Computed values

According to r2SCAN+rVV10, a gain peak (mostly the C-H stretch of CH bonded to two C and Hf; the higher in wavenumber of 2 such) in the infrared difference spectrum (after less before, reacting groups only, field normal to the surface, 20 cm-1 line width) of the step O-H* + HfCp2Cl2 → O-Hf(C5H5)2Cl* + HCl on α-cristobalite SiO2(101) with 4.9 single silanols per nm² (1.6 nm² cell) (remark: not checked against measurements; the product may have lower forms) has an IR intensity gain per cell, expressed as a single line of equal peak height of 6.7 km/mol. At the r2SCAN+rVV10 level, a gain peak (mostly the antisymmetric deformation of CH3 bonded to N) in the infrared difference spectrum (after less before, reacting groups only, field normal to the surface, 20 cm-1 line width) of the step Ge-H* + Hf(NMe2)4 → Ge-Hf(NMe2)3* + HNMe2 on H-passivated Ge(100)-2×1 surface made up of H–Ge–Ge–H dimers (A$_{cell}$ = 1.3 nm²) (remark: not checked against measurements; the product may have lower forms) shows an IR intensity gain per cell, expressed as a single line of equal peak height of 3.7 km/mol. At the r2SCAN+rVV10 level, a gain peak (mostly the Si-H stretch of SiH2 bonded to two O; the lower in wavenumber of 2 such) in the infrared difference spectrum (after less before, reacting groups only, field normal to the surface, 20 cm-1 line width) of the step O-H* + O-SiH3* → (O)2SiH2* + H2 (earlier: SiH3(NiPr2) binds at O-H and loses NiPr2 as HNiPr2) on amorphous InGaZnO4 with 6.9 OH per nm² (1.2 nm² cell) (remark: not checked against measurements; one small patch, and a learned potential made the glass; the product may have lower forms) shows an IR intensity gain per cell, expressed as a single line of equal peak height of 13 km/mol. According to r2SCAN+rVV10, a gain peak (mostly the bend of CH bonded to two C and Hf; the higher in wavenumber of 2 such) in the infrared difference spectrum (after less before, reacting groups only, field normal to the surface, 20 cm-1 line width) of the step Si-H* + HfCp(NMe2)3 → Si-Hf(C5H5)(NMe2)2* + HNMe2 on H-passivated Si(100)-2×1 surface made up of H–Si–Si–H dimers (A$_{cell}$ = 1.2 nm²) (remark: not checked against measurements; the product may have lower forms) has an IR intensity gain per cell, expressed as a single line of equal peak height of 5.8 km/mol. According to r2SCAN+rVV10, a gain peak (mostly the antisymmetric C-H stretch of CH3 bonded to N; the lower in wavenumber of 2 such) in the infrared difference spectrum (after less before, reacting groups only, field normal to the surface, 20 cm-1 line width) of the step SiMe3(NMe2) → SiMe3* + NMe2* on adsorbate-free InP(110) (A$_{cell}$ = 1.5 nm²) (remark: not checked against measurements; the product may have lower forms) has an IR intensity gain per cell, expressed as a single line of equal peak height of 63 km/mol. At the r2SCAN+rVV10 level, a gain peak (mostly the symmetric N-H stretch of NH2 bonded to two Ru) in the infrared difference spectrum (after less before, reacting groups only, field normal to the surface, 20 cm-1 line width) of the step NH3 → NH2* + H* (NH3 dissociates at a bond to H) on clean Ru(0001) (A$_{cell}$ = 1.0 nm²) (remark: not checked against measurements; the product may have lower forms) shows an IR intensity gain per cell, expressed as a single line of equal peak height of 1.5 km/mol. At the r2SCAN+rVV10 level, a gain peak (mostly the rock of CH3 bonded to N; the 2nd highest in wavenumber of 4 such) in the infrared difference spectrum (after less before, reacting groups only, field normal to the surface, 20 cm-1 line width) of the step SiMe2(NMe2)2 → SiMe2(NMe2)* + NMe2* on clean alpha-Al$_2$O$_3$ (0001) (A$_{cell}$ = 1.4 nm²) (remark: not checked against measurements; other bonds also changed, which the equation doesn't show; the product may have lower forms) shows an IR intensity gain per cell, expressed as a single line of equal peak height of 1.7 km/mol. According to r2SCAN+rVV10, a gain peak (mostly the wag of BH2 bonded to B and N) in the infrared difference spectrum (after less before, reacting groups only, field normal to the surface, 20 cm-1 line width) of the step N-H* + B2H6 → N-B2H5* + H2 on β-Si$_3$N$_4$(0001) surface terminated with 6.0 NH$_2$ and 6.0 NH per nm² (A$_{cell}$ = 1.5 nm²) (remark: not checked against measurements; the product may have lower forms) has an IR intensity gain per cell, expressed as a single line of equal peak height of 31 km/mol.